{"compound": "NaAsI3", "space_group": "C2/m", "method": "r2SCAN+rVV10", "As 4s orbital occupancy per atom": 1.9, "occupied As 4s band center relative to the valence band maximum [eV]": -10.30, "As 4p orbital occupancy per atom": 2.9, "I 5p orbital occupancy per atom": 5.3, "occupied I 5p band center relative to the valence band maximum [eV]": -1.55}
{"compound": "La4BiTe3", "space_group": "R-3m", "method": "r2SCAN+rVV10", "La 5d orbital occupancy per atom": 2.1, "La 4f orbital occupancy per atom": 0.2, "occupied La 4f band center relative to the Fermi level [eV]": -1.90, "Bi 6s orbital occupancy per atom": 1.6, "occupied Bi 6s band center relative to the Fermi level [eV]": -10.89, "Bi 6p orbital occupancy per atom": 3.7}
{"compound": "Y2NiAl6Si4", "space_group": "R-3m", "method": "DFT (r2SCAN)", "Y 4d orbital occupancy per atom": 2.1, "occupied Y 4d band center relative to the Fermi level [eV]": -2.96, "Ni 3d orbital occupancy per atom": 8.9, "occupied Ni 3d band center relative to the Fermi level [eV]": -2.49, "Al 3p orbital occupancy per atom": 2.0, "occupied Al 3p band center relative to the Fermi level [eV]": -4.37}
{"compound": "C8H20Cl4MoO2", "space_group": "P2_1/c", "method": "r2SCAN+rVV10", "Mo 4d orbital occupancy per atom": 4.1, "occupied Mo 4d band center relative to the valence band maximum [eV]": -3.03, "H 1s orbital occupancy per atom": 0.7, "occupied H 1s band center relative to the valence band maximum [eV]": -5.49, "C 2p orbital occupancy per atom": 3.0, "occupied C 2p band center relative to the valence band maximum [eV]": -5.42}
{"compound": "Cs3Pb2PaSe6", "space_group": "C2/m", "method": "r2SCAN+rVV10", "Pa 5f orbital occupancy per atom": 1.7, "occupied Pa 5f band center relative to the valence band maximum [eV]": -0.96, "Se 4p orbital occupancy per atom": 4.7, "occupied Se 4p band center relative to the valence band maximum [eV]": -1.56}
{"compound": "NaAg2SnF8", "space_group": "P2/m", "method": "r2SCAN+rVV10", "F 2p orbital occupancy per atom": 5.6, "occupied F 2p band center relative to the valence band maximum [eV]": -4.07}
{"compound": "CuPdP2O7", "space_group": "C2/c", "method": "r2SCAN+U", "Cu 3d orbital occupancy per atom": 9.2, "occupied Cu 3d band center relative to the valence band maximum [eV]": -4.07, "Pd 4d orbital occupancy per atom": 8.6, "occupied Pd 4d band center relative to the valence band maximum [eV]": -1.36, "P 3p orbital occupancy per atom": 1.1, "occupied P 3p band center relative to the valence band maximum [eV]": -6.60}
{"compound": "MgAl6O10", "space_group": "Cm", "method": "DFT (r2SCAN)", "Al 3p orbital occupancy per atom": 0.7, "occupied Al 3p band center relative to the valence band maximum [eV]": -5.58, "O 2p orbital occupancy per atom": 5.2, "occupied O 2p band center relative to the valence band maximum [eV]": -4.49}
{"compound": "CsNpOsO6", "space_group": "Imma", "method": "DFT (r2SCAN)", "Os 5d orbital occupancy per atom": 5.2, "occupied Os 5d band center relative to the valence band maximum [eV]": -4.66, "O 2p orbital occupancy per atom": 4.7, "occupied O 2p band center relative to the valence band maximum [eV]": -3.84}
{"compound": "VMoGaC", "space_group": "P6_3mc", "method": "DFT (r2SCAN)", "V 3d orbital occupancy per atom": 3.9, "occupied V 3d band center relative to the Fermi level [eV]": -2.75, "Mo 4d orbital occupancy per atom": 5.2, "occupied Mo 4d band center relative to the Fermi level [eV]": -3.57, "Ga 4s orbital occupancy per atom": 1.1, "occupied Ga 4s band center relative to the Fermi level [eV]": -6.86}
{"compound": "Ba3Ca3As4P2", "space_group": "P-62m", "method": "r2SCAN+rVV10", "Ba 5p orbital occupancy per atom": 6.0, "occupied Ba 5p band center relative to the valence band maximum [eV]": -13.10, "As 4s orbital occupancy per atom": 1.8, "occupied As 4s band center relative to the valence band maximum [eV]": -9.97, "As 4p orbital occupancy per atom": 4.5, "occupied As 4p band center relative to the valence band maximum [eV]": -1.95}
{"compound": "BaCo2In9", "space_group": "P6/mmm", "method": "DFT (r2SCAN)", "Ba 5p orbital occupancy per atom": 6.0, "occupied Ba 5p band center relative to the Fermi level [eV]": -14.65, "Co 3d orbital occupancy per atom": 8.1, "occupied Co 3d band center relative to the Fermi level [eV]": -1.49, "In 5s orbital occupancy per atom": 1.1, "occupied In 5s band center relative to the Fermi level [eV]": -5.60}
{"compound": "Zn4GaAl", "space_group": "Pmmm", "method": "DFT (r2SCAN)", "Zn 3d orbital occupancy per atom": 10, "occupied Zn 3d band center relative to the Fermi level [eV]": -7.93, "Ga 4s orbital occupancy per atom": 1.5, "occupied Ga 4s band center relative to the Fermi level [eV]": -6.45, "Ga 4p orbital occupancy per atom": 3.0, "occupied Ga 4p band center relative to the Fermi level [eV]": -4.23}
{"compound": "Rb2ZrCl2F4", "space_group": "C2/m", "method": "DFT (r2SCAN)", "F 2p orbital occupancy per atom": 5.6, "occupied F 2p band center relative to the valence band maximum [eV]": -2.19}
{"compound": "Ba3WN3", "space_group": "P6_3/m", "method": "r2SCAN+rVV10", "Ba 5p orbital occupancy per atom": 6.0, "occupied Ba 5p band center relative to the Fermi level [eV]": -13.90, "W 5d orbital occupancy per atom": 4.0, "occupied W 5d band center relative to the Fermi level [eV]": -3.84, "N 2p orbital occupancy per atom": 4.3, "occupied N 2p band center relative to the Fermi level [eV]": -3.59}
{"compound": "NbPtZn", "space_group": "P6_3/mmc", "method": "DFT (r2SCAN)", "Nb 4d orbital occupancy per atom": 4.5, "occupied Nb 4d band center relative to the Fermi level [eV]": -2.74, "Pt 5d orbital occupancy per atom": 9.1, "occupied Pt 5d band center relative to the Fermi level [eV]": -4.06, "Zn 3d orbital occupancy per atom": 9.9, "occupied Zn 3d band center relative to the Fermi level [eV]": -7.76}
{"compound": "K2NaYBr6", "space_group": "P2_1/c", "method": "r2SCAN+rVV10", "K 3p orbital occupancy per atom": 6.0, "occupied K 3p band center relative to the valence band maximum [eV]": -11.55, "Y 4d orbital occupancy per atom": 1.7, "Br 4p orbital occupancy per atom": 5.6, "occupied Br 4p band center relative to the valence band maximum [eV]": -0.92}
{"compound": "Cs2HgCdBr6", "space_group": "P2_1/c", "method": "r2SCAN+rVV10", "Cs 5p orbital occupancy per atom": 6.0, "occupied Cs 5p band center relative to the valence band maximum [eV]": -6.82, "Hg 5d orbital occupancy per atom": 10, "occupied Hg 5d band center relative to the valence band maximum [eV]": -5.89, "Cd 4d orbital occupancy per atom": 10, "occupied Cd 4d band center relative to the valence band maximum [eV]": -7.62}
{"compound": "CaY3Co8P8", "space_group": "P4/mmm", "method": "DFT (r2SCAN)", "Y 4d orbital occupancy per atom": 2.3, "Co 3d orbital occupancy per atom": 8.0, "occupied Co 3d band center relative to the Fermi level [eV]": -2.29, "P 3p orbital occupancy per atom": 3.7, "occupied P 3p band center relative to the Fermi level [eV]": -5.13}
{"compound": "C11H20PPd", "space_group": "P-1", "method": "r2SCAN+rVV10", "Pd 4d orbital occupancy per atom": 9.2, "occupied Pd 4d band center relative to the valence band maximum [eV]": -1.65, "C 2p orbital occupancy per atom": 3.3, "occupied C 2p band center relative to the valence band maximum [eV]": -5.74, "P 3p orbital occupancy per atom": 2.9, "occupied P 3p band center relative to the valence band maximum [eV]": -4.90}
{"compound": "LaRh2AsP", "space_group": "P4/nmm", "method": "DFT (r2SCAN)", "La 5d orbital occupancy per atom": 2.2, "La 4f orbital occupancy per atom": 0.2, "occupied La 4f band center relative to the Fermi level [eV]": -2.13, "Rh 4d orbital occupancy per atom": 8.3, "occupied Rh 4d band center relative to the Fermi level [eV]": -3.07, "As 4s orbital occupancy per atom": 1.5}
{"compound": "Mg6InSn", "space_group": "P4/mmm", "method": "DFT (r2SCAN)", "In 5s orbital occupancy per atom": 1.7, "occupied In 5s band center relative to the Fermi level [eV]": -5.63, "In 5p orbital occupancy per atom": 3.6, "occupied In 5p band center relative to the Fermi level [eV]": -2.47, "Sn 5s orbital occupancy per atom": 1.8, "occupied Sn 5s band center relative to the Fermi level [eV]": -7.49}
{"compound": "YAuSi2", "space_group": "Cmcm", "method": "DFT (r2SCAN)", "Y 4d orbital occupancy per atom": 2.2, "occupied Y 4d band center relative to the Fermi level [eV]": -2.96, "Au 5d orbital occupancy per atom": 9.6, "occupied Au 5d band center relative to the Fermi level [eV]": -6.06, "Si 3p orbital occupancy per atom": 3.1, "occupied Si 3p band center relative to the Fermi level [eV]": -4.49}
{"compound": "La5Fe2Ag", "space_group": "I4/mcm", "method": "DFT (r2SCAN)", "Ag 4d orbital occupancy per atom": 9.7, "occupied Ag 4d band center relative to the Fermi level [eV]": -5.02}
{"compound": "YHf2P3", "space_group": "P-3m1", "method": "DFT (r2SCAN)", "Y 4d orbital occupancy per atom": 2.1, "Hf 5d orbital occupancy per atom": 3.1, "P 3p orbital occupancy per atom": 3.9, "occupied P 3p band center relative to the Fermi level [eV]": -4.00}
{"compound": "Tl3Sc(PO4)2", "space_group": "P-3m1", "method": "DFT (r2SCAN)", "Tl 6s orbital occupancy per atom": 1.8, "occupied Tl 6s band center relative to the valence band maximum [eV]": -2.59, "Tl 6p orbital occupancy per atom": 0.6, "occupied Tl 6p band center relative to the valence band maximum [eV]": -3.16, "Sc 3d orbital occupancy per atom": 1.2, "occupied Sc 3d band center relative to the valence band maximum [eV]": -3.62}
{"compound": "ReCoB", "space_group": "Pnma", "method": "DFT (r2SCAN)", "Re 5d orbital occupancy per atom": 5.8, "occupied Re 5d band center relative to the Fermi level [eV]": -4.27, "Co 3d orbital occupancy per atom": 7.8, "occupied Co 3d band center relative to the Fermi level [eV]": -2.67, "B 2p orbital occupancy per atom": 2.7, "occupied B 2p band center relative to the Fermi level [eV]": -5.34}
{"compound": "Hf4FeCo3", "space_group": "I4/mmm", "method": "DFT (r2SCAN)", "Hf 5d orbital occupancy per atom": 3.2, "occupied Hf 5d band center relative to the Fermi level [eV]": -2.52, "Fe 3d orbital occupancy per atom": 6.9, "occupied Fe 3d band center relative to the Fermi level [eV]": -1.63, "Co 3d orbital occupancy per atom": 7.8, "occupied Co 3d band center relative to the Fermi level [eV]": -2.40}
{"compound": "In2GaSn", "space_group": "P4/mmm", "method": "DFT (r2SCAN)", "In 5s orbital occupancy per atom": 1.3, "occupied In 5s band center relative to the Fermi level [eV]": -4.67, "In 5p orbital occupancy per atom": 1.7, "occupied In 5p band center relative to the Fermi level [eV]": -3.95, "Ga 4s orbital occupancy per atom": 1.5, "occupied Ga 4s band center relative to the Fermi level [eV]": -5.00}
{"compound": "C16H16BrNO", "space_group": "P2_1", "method": "r2SCAN+rVV10", "N 2p orbital occupancy per atom": 3.7, "occupied N 2p band center relative to the valence band maximum [eV]": -6.02, "Br 4p orbital occupancy per atom": 5.0, "occupied Br 4p band center relative to the valence band maximum [eV]": -2.36}
{"compound": "NiCo3As3S5", "space_group": "R3", "method": "DFT (r2SCAN)", "As 4p orbital occupancy per atom": 3.3, "occupied As 4p band center relative to the Fermi level [eV]": -4.18, "S 3p orbital occupancy per atom": 4.4, "occupied S 3p band center relative to the Fermi level [eV]": -5.03}
{"compound": "Mg2Ag4In3", "space_group": "R-3m", "method": "DFT (r2SCAN)", "Ag 4d orbital occupancy per atom": 9.8, "occupied Ag 4d band center relative to the Fermi level [eV]": -5.62, "In 5s orbital occupancy per atom": 1.3, "occupied In 5s band center relative to the Fermi level [eV]": -6.02, "In 5p orbital occupancy per atom": 2.8, "occupied In 5p band center relative to the Fermi level [eV]": -3.06}